Ba₂TlVO₆ [No. 148] by DFT (PBEsol) (remark: without LO-TO splitting) => ω_max(Γ) 734 cm-1
Ir5Ni2Si2Ge2 [P3m1] by MACE-MPA-0 (machine-learned potential) (remark: without LO-TO splitting) => ω_max(Γ) 355 cm-1
B2 WMo, +1% biaxial strain in the (001) plane by DFT (PBEsol) (remark: without LO-TO splitting) => ω_max(Γ) 185 cm-1
W₂NiPt [No. 47] by MACE-MPA-0 (machine-learned potential) (remark: without LO-TO splitting) => ω_max(Γ) 178 cm-1